Computed values

HSE06 on r2SCAN geometries predicts that an O atom (bonded to 4 In at 2.15 to 2.20 Å) in amorphous InZnO_x (In/Zn = 1/2) (pristine, quenched model 4) (remark: such values missed their lab check; a learned potential made the glass) has a nuclear quadrupole coupling constant C_Q of ¹⁷O of -0.52 MHz. RPBE//rev-vdW-DF2 gives the reaction dmap* + H2O2* → Hdmap* + OOH* on Cu(111) (Hdmap: 1-dimethylamino-2-propanol, dmap: 1-dimethylamino-2-propoxide) (remark: not checked against measurements) a ΔE<sub>rxn</sub> (species adsorbed separately) of 0.12 eV. r2SCAN molecular dynamics gives the recoil ejection of HfF from the surface of initially bare amorphous HfO2, then modified (added HF: 0.8 per nm²) (kick along the outward normal to the group HfF as a whole, which has 5 Hf-O bonds to the surface and whose Hf lies 2.00 Å below the highest atom, 1.19 nm² cell at 0 K) (remark: not checked against measurements; a learned potential made the glass) a residual outward E<sub>trans</sub> of escaped HfFO<sub>2</sub> (est., E<sub>recoil</sub> = 27.29 eV) of 2.97 eV. rev-vdW-DF2 gives the band of the Si-O stretch of O bonded to Hf and Si (mixed with the symmetric N-C stretch of CH3 bonded to N; Hf-O stretch of O bonded to Hf and Si; one mode per cell) at the reacting site after the step O-H* + Hf(NMe2)4 → O-Hf(NMe2)3* + HNMe2 on Si0.5Ge0.5(100), with OH on each dimer's Si and H on its Ge, on alternate sides of the row (1.2 nm² cell) (remark: one random arrangement of the alloy; the product may have lower forms) a mean length of the bonds involved in the stretch of 1.632 Å. HSE06 gives a Hf–N defect pair (Hf<sub>Si</sub>–N<sub>O</sub>) in low quartz (SiO<sub>2</sub>) (lowest-energy configuration for each charge state) (remark: the supercell may bias an open shell's anisotropy; depends on the cell's size; not checked against measurements) a ΔE<sub>form</sub> at ε<sub>vol</sub> = -1.5% (hydrostatic), q = +2, E<sub>F</sub> at VBM of -16 meV, a ΔE<sub>form</sub> at ε<sub>vol</sub> = +1.5% (hydrostatic), q = +2, E<sub>F</sub> at VBM of 34 meV, a change in defect formation energy at -2% biaxial strain in the (001) plane for charge state +2, with the Fermi level at the VBM of 84 meV, a change in defect formation energy at +2% biaxial strain in the (001) plane for charge state +2, with the Fermi level at the VBM of 19 meV, a formation energy at -1% strain under [100] uniaxial stress relative to the unstrained crystal, charge state +2, energetically most favourable orientation, Fermi level at the valence band maximum of -76 meV and a formation energy at +1% strain under [100] uniaxial stress relative to the unstrained crystal, charge state +2, energetically most favourable orientation, Fermi level at the valence band maximum of -68 meV. HSE06 on r2SCAN geometries predicts that an O atom (bonded to 2 In and 1 Ga at 1.82 to 2.12 Å) in amorphous InGaO_x (In/Ga = 1/2) (pristine, quenched model 6) (remark: such values missed their lab check; a learned potential made the glass) has a nuclear quadrupole coupling constant C_Q of ¹⁷O of 5.19 MHz. r2SCAN on HSE06 geometries predicts that S on O's site next to Zn on Ga's site in β-Ga2O3 in C2/m (charge 0, spin 1/2, on the Ga site with 4 O at a mean 1.84 Å and the O site with 3 Ga at a mean 1.91 Å, about Cs symmetry, nucleus: O with 3 Ga at 1.84 to 1.95 Å, 2.89 Å from the atom with the most spin, mean of 2 alike) (remark: this charge is never the stable one) has a ¹⁷O C<sub>Q</sub> of 4.98 MHz and a spin-up minus spin-down electron count in the atom's Voronoi cell of 0.049 electrons. binary-encounter-Bethe (BEB) theory on G0W0 levels//ωB97X-D3(BJ) gives gaseous MoF2 (name: molybdenum difluoride) (remark: not checked against measurements) a total electron ionization cross section at 10 eV of 0.128 Å², a total electron ionization cross section at 12 eV of 0.548 Å², a total electron ionization cross section at 15 eV of 1.20 Å², a total electron ionization cross section at 20 eV of 2.79 Å², a total electron ionization cross section at 30 eV of 4.96 Å² and a total electron ionization cross section at 50 eV of 6.89 Å². HSE06 on r2SCAN geometries gives an In atom (neighbours O at 2.07, 2.10, 2.17, 2.22 and 2.24 Å; nearest metal In at 3.26 Å; 4.4 Å from the defect) at an O vacancy holding one H (charge 0; as H on metal; the missing O was bonded to 3 In; nearest metals In at 2.0 Å, In at 2.0 Å, In at 2.3 Å, Zn at 2.8 Å and Zn at 3.0 Å) in amorphous In-Ga-Zn-O (In:Ga:Zn = 4:2:3) (remark: not checked against measurements; a learned potential made the glass; it may ionize in a larger cell; this method's Ga and In couplings were 30 to 70% too small in two measured radicals; the isotropic part lacks core polarization; this form is never the stable one in HSE06) a ¹¹⁵In Fermi contact hyperfine coupling of 171 MHz, a principal hyperfine parameter A<sub>ii</sub> of ¹¹⁵In (smallest in magnitude) of 170 MHz, a second-strongest principal hyperfine coupling to the indium-115 nucleus of 171 MHz and a ¹¹⁵In hyperfine coupling tensor principal component (largest in magnitude) of 173 MHz. PW6B95-D3(BJ)//ωB97X-D3(BJ) predicts that the reactant complex of the gas-phase abstraction Ni(tmeda)Cl2 + Cl → Ni(CH3N(CH2)CH2CH2N(CH3)CH3)Cl2 + HCl (doublet; tmeda: tetramethylethylenediamine) (remark: not checked against measurements; spin-contaminated) has a H<sub>rel</sub> (298 K, separated reactants as zero) of -96.2 kJ/mol. r2SCAN gives a vacancy–H defect pair (V<sub>B</sub>–H<sub>i</sub>) in c-BN (charge -2, C3v symmetry, atom: the defect's H, with 1 N as neighbours) a maximum eigenvalue of the atom's 3×3 on-site Hessian block (all other atoms frozen) of 28.6 eV/Å², a second-largest eigenvalue of the single-atom Hessian (all other atoms frozen) of 5.11 eV/Å², a smallest eigenvalue of the on-site force-constant matrix with all other atoms held fixed of 4.92 eV/Å² and a ΔZPE (H − D, harmonic approximation) of 90 meV. r2SCAN predicts that a Si dangling bond (backed by two Si and one Ge, a model of the Pb1 centre) near the interface of SiO<sub>2</sub> on Si<sub>0.75</sub>Ge<sub>0.25</sub>(001) coherently strained to Si (1.0 Å into the Si0.75Ge0.25 from interface 1, total charge 0, reaction: Si-H + NH3 → Si-NH2 + H2) (remark: one path at one site in one model; the bonds that change differ from those named; an end point may not be fully relaxed; not checked against measurements) has an initial-state energy relative to the isolated neutral passivated site and gas-phase NH<sub>3</sub> of -0.20 eV, an E(TS) w.r.t. isolated passivated site (q = 0) + gas-phase NH<sub>3</sub> of 1.69 eV and an energy of the final configuration relative to an isolated uncharged passivated centre and one NH<sub>3</sub> molecule in vacuum of -0.03 eV. RPBE gives P diffusion along the bcc Mo Σ3[1-10](112) STGB (remark: the same calculation in r2SCAN missed its lab check) an E<sub>m</sub> of the P–vacancy complex on Mo sites, ∥ [1-10] of 1.43 eV, an E<sub>m</sub> of the P–vacancy complex on Mo sites, ∥ [11-1] of 1.37 eV, a P interstitial(cy) migration barrier along [1-10] of 1.22 eV and a P interstitial(cy) migration barrier along [11-1] of 1.45 eV. r2SCAN+rVV10 predicts that a free-standing (111) slab of monoclinic (P21/c) ZrO<sub>2</sub> with 6 cation layers (bare, doped with 2 N for O and 1 O vacancy per 49 Å² cell, dopants in the outermost cation layer) (remark: not checked against measurements) has a ⟨N<sub>cat</sub>⟩ of N of 4, an average bond length d<sub>avg</sub> at the N site of 2.145 Å, an average Bader charge of N of -1.69 e, a nearest-neighbor N–N distance of 3.72 Å, a minimum distance between N and the oxygen vacancy of 2.29 Å and an average bond vector change in regions remote from the dopants of 0.01 Å. r2SCAN+rVV10 predicts that a single W adatom on the Al(111) surface whose outermost layer is one-quarter Zr (remark: the adatom is only metastable, as it can enter the surface; the adatom is metastable, as it's lower once it enters or rearranges the surface; functionals disagree on its spin; the added element's arrangement is assumed) has a minimum adatom–Al distance in the ground-state adsorption geometry of 2.38 Å, a vertical adatom height in the most favourable adsorption site, referenced to the clean surface's outermost atom of 1.45 Å and an absolute Hirshfeld spin moment of the adatom at its most stable site of 1.28 μ_B. a collision-limit estimate on PBE0-D3(BJ) gives the gas-phase reaction InMe2(SiH3) → InMe(SiH3) + Me (remark: not checked against measurements) a log10 of an upper bound on the high-pressure rate constant in s⁻¹ at 200 °C of -9.9, a log10 of an upper bound on the high-pressure rate constant in s⁻¹ at 300 °C of -5.0 and a log10 of an upper bound on the high-pressure rate constant in s⁻¹ at 400 °C of -1.6.